1. Fe7Co in P4/mmm, Ru substituting for Fe (site 1 of 4), 1 in 28: PBEsol density of states within about 0.4 eV of the Fermi level 0.866 states/eV per atom, spin polarisation near the Fermi level 20.50 %, net spin moment of the cell 70.3 μB, largest spin moment on one atom 2.434 μB
2. FeRh₅Ga₄ in P4/mmm, No. 123, (110) surface plane, d_slab = 4.2 Å: r2SCAN computed band gap 0.00 eV
3. YIrSi in Pnma, No. 62: r²SCAN+SOC density of states within about 0.4 eV of the Fermi level 0.373 states/eV per atom
4. RhSbO₄ in I4₁md, No. 109: PBEsol density of states within about 0.4 eV of the Fermi level 0.221 states/eV per atom
5. Pt₅NiGe₄ in Amm2, No. 38: HSE06 computed band gap 0.00 eV
6. Ca₃Sn₅ in Cmcm, No. 63: SevenNet-0 (machine-learned potential) shear modulus (Hill average) 5.28 GPa, Young's modulus (Hill average) 15.03 GPa, highest zone-centre vibration of the computed cell 133.4 cm⁻¹, Poisson's ratio (Hill average) 0.422, longitudinal speed of sound in a polycrystal 2.750 km/s, transverse speed of sound in a polycrystal 1.008 km/s
7. SrMg₂In₉ in P4/mmm, No. 123, neutral Sr-on-Mg antisite defect (Sr_Mg), supercell of 24 atoms: r2SCAN mean outward shift of the defect site's first shell of neighbours 0.079 Å, largest shift of a host atom 0.272 Å
8. TiPdNiAl in F-43m, No. 216, neutral Ti-on-Ni antisite defect (Ti_Ni), supercell size: 32 atoms, reference: pure elements: PET-OMat-S (machine-learned potential) formation energy 0.91 eV
9. LaCoN₃ in P-1, No. 2, (100) surface plane, d_slab = 12.1 Å: HSE06 computed band gap 1.61 eV
10. NbRh in Pmma, No. 51, Ag substituting for Rh (Ag_Rh) (site 1 of 2), sublattice concentration 1/12: PET-MAD-S 1.6 (machine-learned potential) substitution energy 1.72 eV
11. Cd5HgSe6 in P31m: PET-OMAD-S+D3(BJ) (machine-learned potential) bulk modulus 56 GPa
12. YCuSi3 in P2/m, (110) surface, 8.4 Å film: PBEsol work function 4.02 eV